Simulation summary

compound, space group, system, functional, remark, result
(11-20) ScInAl2N4 surface, P3m1, 6.6 Å thick film, DFT (r2SCAN), -, ionization energy 4.99 eV
CaCu6Sb4, P3, "Sb_i× center, 33-atom supercell", hybrid DFT (HSE06), -, D(E) averaged from about 0.4 eV below to about 0.4 eV above EF 0.302 states/eV per atom
InAu2SnBi, C2/m, -, PET-OMAD-S (machine-learned potential), -, heat of formation -0.12 eV/atom
Sr2CdO3, Immm, -, hybrid DFT (HSE06), -, computed max. energy gap near EF 3.254 eV; computed HOMO-LUMO gap 3.254 eV
Sc5GaTe4, I4/m, -, DFT (PBEsol), -, bulk elastic modulus 69 GPa
(110) HfZr3CN3 surface, P4mm, 4.6 Å thick film, r2SCAN+SOC, doubtful: it includes the strain energy of another functional's geometry, surface energy per unit area 1.68 J m-2
(001) KInS surface, Cmcm, 6.0 Å thick film, TM, -, ionization energy 3.89 eV
(100) MgAl2GeO6 surface, C2/c, 7.9 Å thick film, HISS, doubtful: it includes the strain energy of another functional's geometry, surface energy per unit area 0.34 J m-2
ZrVGe, I4/mmm, "Ti substituting for V, 1 in 10", r2SCAN+SOC, doubtful: it includes the strain energy of another functional's geometry, substitution energy -0.25 eV
Au3In5Sb, Imm2, -, PET-OMAD-S (machine-learned potential), -, bulk elastic modulus 70 GPa
(001) MgPd7Sb2As2 surface, C2/m, 15.0 Å thick film, DFT (r2SCAN), -, average distance from each atom to its closest neighbor 2.546 Å; film thickness (nucleus to nucleus) 12.96 Å; minimum nearest-neighbour distance 2.413 Å
SrNi3Si2, P63/mmc, -, HSE12s, -, D(E) averaged from about 0.4 eV below to about 0.4 eV above EF 0.333 states/eV per atom